Computed values

amorphous SiO2 surface with an OH density of 4.1 nm⁻², reaction O-H* + Al(iBu)3 → O-Al(iBu)2* + isobutane (Al(iBu)3 = triisobutylaluminium), 1.45 nm² periodic slab model | r²SCAN+rVV10 (remark: this method missed its lab check on barriers; one patch of a glass that a learned potential made; the reference surface relaxed to a lower form; the slab has a lower form) | transition-state energy referenced to the reactants at infinite separation: -1.11 eV
amorphous Si3N4 with 4.3 NH2 and 4.3 NH per nm², reaction [C6H4N3]* + Mo(CO)6 → [C6H4N3]Mo(CO)5* + CO at a full inhibitor layer of benzotriazole (bound by benzotriazole + NH2* → C6H4N3* + NH3; 3.4 per nm²), 1.16 nm² cell | r²SCAN+rVV10 (remark: not checked against measurements; its edge-sharing tetrahedra may be unusually reactive; one patch of a glass that a learned potential made; other bonds change too; the slab has a lower form) | transition-state energy referenced to the reactants at infinite separation: 1.08 eV | activation barrier from the adsorbed state: 1.72 eV | ΔEr for forming the adsorbed products from the non-interacting reactants: 0.64 eV | reaction energy from the separated reactants to the separated products: 0.65 eV